Simulation summary

Ir(111) with adsorbed CH2CH / rev-vdW-DF2 (remark: this method missed its lab check; some starts fell apart, so it may be short-lived) / ΔE_form (ref. CH4(g) and H2(g)) 1.30 eV